DFT results

Crystal & Symmetry & Theory & Result \\
\hline
Ga$_6$ZnCa & P4/mmm & r2SCAN & density 5.68 g/cm³; formation energy ΔE$_{cp}$ relative to the most competing phases 19 meV per atom; cohesion energy 2.83 eV/atom; density of states at the Fermi level 0.22 per eV per atom \\
WAl31Bi16P16 & C2 & r²SCANh & density 4.96 g/cm³; formation energy ΔE$_{cp}$ relative to the most competing phases 134 meV per atom \\
NiLaSb$_2$ & P4/nmm & r2SCAN & density 7.43 g/cm³; formation energy ΔE$_{cp}$ relative to the most competing phases 43 meV per atom; cohesion energy 4.27 eV/atom; density of states at the Fermi level 0.66 per eV per atom \\
La3Ru2Sn3 & Cmcm & r2SCAN & density 7.68 g/cm³; formation energy ΔE$_{cp}$ relative to the most competing phases 109 meV per atom; cohesion energy 4.86 eV/atom; density of states at the Fermi level 0.77 per eV per atom \\